DFT results

According to DFT-LDA, Sn$_2$Ge$_4$Te$_3$Se$_3$ in Cm, no. 8 has a V/N of 25.5 Å³ per atom.
According to SCAN, the (11-20) surface of Al2O3 in R3m (6.0 Å film) has a calculated bandgap of 4.75 eV. As measured, bulk Al2O3 (phase not stated) has a band gap of 8.8 eV (direct).